Calculated properties

Calculations on a two-dimensional structure of β-anhydrous magnesium chloride (2-layer) with rVV10 yield a mean nearest-neighbor separation of 2.522 Å, a separation of the outermost nuclei along the surface normal of 8.575 Å and an average spacing between adjacent layers of 5.812 Å. Calculations on the (010) surface of orthorhombic Mg2CdO3 (magnesium cadmium oxide) (space group Immm) (thickness t = 4.4 Å) with PBEsol yield a mean nearest-neighbor separation of 2.150 Å, a vertical distance between the film's topmost and bottommost nuclei of 2.497 Å and a shortest nearest-neighbor distance of 2.105 Å. With PBE, we obtain for the (111) surface of vacancy-ordered double perovskite Cs2TeCl6 (space group Fm-3m) (18.7 Å film) a mean nearest-neighbor separation of 2.830 Å, a vertical distance between the film's topmost and bottommost nuclei of 15.53 Å and a shortest nearest-neighbor distance of 2.555 Å. With r²SCAN+D3(BJ), we obtain for a two-dimensional structure of tetragonal MgSn3O4 (magnesium tin oxide) (space group I4mm) (1-layer) a mean nearest-neighbor separation of 2.066 Å, a separation of the outermost nuclei along the surface normal of 2.286 Å and a lattice constant a of 5.387 Å. Calculations on the (001) surface of orthorhombic iron monoboride (FeB) (space group Cmcm) (thickness t = 10.3 Å) with PBE yield a mean nearest-neighbor separation of 1.948 Å, a vertical distance between the film's topmost and bottommost nuclei of 8.771 Å and a shortest nearest-neighbor distance of 1.779 Å. Calculations on the (110) surface of cubic BeAlB (beryllium aluminum boride) (space group F-43m) (thickness t = 8.7 Å) with PBEsol yield a mean nearest-neighbor separation of 2.103 Å, a vertical distance between the film's topmost and bottommost nuclei of 7.148 Å and a shortest nearest-neighbor distance of 2.040 Å. Calculations on the (010) surface of monoclinic InGaS3 (indium gallium sulfide) (space group Cc) (thickness t = 6.7 Å) with PBEsol yield a mean nearest-neighbor separation of 2.343 Å, a vertical distance between the film's topmost and bottommost nuclei of 6.922 Å and a shortest nearest-neighbor distance of 2.253 Å. Calculations on monoclinic ordered Ta0.5Nb0.5P(010) surface (space group Pc) (thickness t = 14.1 Å) with r²SCAN yield a mean nearest-neighbor separation of 2.491 Å, a vertical distance between the film's topmost and bottommost nuclei of 13.10 Å and a shortest nearest-neighbor distance of 2.381 Å. With PBEsol, we obtain for rhombohedral Al-Ni compound Al3Ni2(10-11) surface (space group R-3m) (thickness t = 7.1 Å) a mean nearest-neighbor separation of 2.390 Å, a vertical distance between the film's topmost and bottommost nuclei of 6.138 Å and a shortest nearest-neighbor distance of 2.330 Å. Calculations on monoclinic Ti-Mo-Al compound TiMoAl6(010) surface (space group C2/m) (thickness t = 3.8 Å) with PBE yield a mean nearest-neighbor separation of 2.617 Å, a vertical distance between the film's topmost and bottommost nuclei of 1.982 Å and a shortest nearest-neighbor distance of 2.564 Å. Calculations on the (10-10) surface of hexagonal molybdenum monophosphide (MoP) (space group P63/mmc) (thickness t = 8.3 Å) with PBEsol yield a mean nearest-neighbor separation of 2.373 Å, a vertical distance between the film's topmost and bottommost nuclei of 7.444 Å and a shortest nearest-neighbor distance of 2.305 Å. Calculations on a two-dimensional structure of orthorhombic plumbous oxide (3-layer) with r²SCAN+D3(BJ) yield a mean nearest-neighbor separation of 2.230 Å, a separation of the outermost nuclei along the surface normal of 14.66 Å and an average spacing between adjacent layers of 5.969 Å. Calculations on rhombohedral BiGa2Sb(11-20) surface (space group R3m) (thickness t = 11.2 Å) with PBE yield a mean nearest-neighbor separation of 2.708 Å, a vertical distance between the film's topmost and bottommost nuclei of 9.645 Å and a shortest nearest-neighbor distance of 2.675 Å. With PBEsol, we obtain for orthorhombic ordered GaP0.5As0.5(100) surface (space group Pmn21) (thickness t = 5.9 Å) a mean nearest-neighbor separation of 2.366 Å, a vertical distance between the film's topmost and bottommost nuclei of 4.507 Å and a shortest nearest-neighbor distance of 2.325 Å. Calculations on the (11-20) surface of hexagonal KMo2AgC2 (potassium molybdenum silver carbide) (space group P-6m2) (thickness t = 7.8 Å) with PBEsol yield a mean nearest-neighbor separation of 2.223 Å, a vertical distance between the film's topmost and bottommost nuclei of 7.869 Å and a shortest nearest-neighbor distance of 1.863 Å. With PBEsol, we obtain for the (110) surface of chalcopyrite CuInSe2 (space group I-42d) (4.1 Å film) a mean nearest-neighbor separation of 2.421 Å, a vertical distance between the film's topmost and bottommost nuclei of 2.692 Å and a shortest nearest-neighbor distance of 2.318 Å.